Within LAK on r2SCAN geometries, an In atom (bonded to 6 O at 2.15 to 2.53 Å) in InGaZnO4 (amorphous, low density, 5.24 g/cm³) (defect-free, quenched sample 8) (remark: such values missed their lab check, which had only other elements; a learned potential made the glass) is found to have an indium-115 quadrupolar coupling C_Q of 220 MHz.